Computed values

1. ZrSnSe₃Te (P3m1): rVV10 K_0 31 GPa
2. LaMnAsO₆ (P312): GGA-PBEsol K_0 161 GPa
3. ordered Hf₀.₅Ti₁.₅CN (Pmmm): GGA-PBEsol K_0 273 GPa
4. RbZnLuBr₆ (P312): HSE K_0 14 GPa
5. V₂Pd₂C (R3̄m): PET-OMat-S (machine-learned potential) K_0 175 GPa
6. Hf₅BN₄ (I4/m): GGA-PBEsol K_0 259 GPa
7. CdZn2SSe2 (Cm): PET-MAD-S 1.6 (machine-learned potential) K_0 60 GPa
8. Sr2LaFeO6 (Fm-3m): MACE-MPA-0 (machine-learned potential) (remark: not the ground state) K_0 113 GPa
9. NaGeP (P3m1): GGA-PBEsol K_0 42 GPa
10. Pd₅SnGe (P4/mmm): MACE-MPA-0 (machine-learned potential) K_0 134 GPa
11. Ti4PdHg (P4/mmm): GGA-PBEsol K_0 138 GPa
12. CsMgTlF₄ (I4mm): PET-MAD-S 1.6 (machine-learned potential) K_0 37 GPa
13. Cu₂AgNi₃O₆ (C2/m): SevenNet-l3i5 (machine-learned potential) (remark: doubtful: the cell is unstable against strain in DFT) K_0 137 GPa
14. TiCoBi (F4̄3m): PET-OMAD-S (machine-learned potential) K_0 131 GPa
15. HfCoGe₂ (P4/nmm): GGA-PBEsol K_0 145 GPa
16. V4Rh (C2/m): MACE-MPA-0 (machine-learned potential) K_0 207 GPa
17. Y2Zr3Zn2 (R3m): GGA-PBEsol K_0 79 GPa
18. SrAgLiSi2 (I-4m2): GGA-PBEsol K_0 62 GPa
19. LaAgIn₅ (P4/mmm): SevenNet-l3i5 (machine-learned potential) K_0 51 GPa
20. NaTlCdSe₂ (C2/m): PET-OMAD-S (machine-learned potential) K_0 26 GPa
21. fluorite-type BaF₂, started as fluorite: GGA-PBEsol K_0 63 GPa [expt.: bulk modulus = 57 GPa]
22. Mg7Zn (Fm-3m): SOGGA K_0 41 GPa
23. LaPdSn (P6₃/mmc): r²SCAN K_0 72 GPa
24. Sr₂IrH₅ (I4mm): MACE-MPA-0 (machine-learned potential) K_0 48 GPa
25. Ca₂RhNiZn (Imm2): HISS K_0 68 GPa
26. MgBi2ZrO6 (R-3): GGA-PBEsol K_0 95 GPa
27. Nb₂AlN (P6₃/mmc): GGA-PBEsol K_0 207 GPa
28. Sn₂TiSe₆ (C2/m): rVV10 K_0 34 GPa
29. cubic CsK₂Sb: GGA-PBEsol K_0 14 GPa
30. VRuCo₂ (P4/mmm): HSE K_0 293 GPa
31. Cu₇Ga (Fm3̄m): PET-OMat-S (machine-learned potential) K_0 134 GPa
32. Ta₂CSe₂ (R3̄m): rVV10 K_0 67 GPa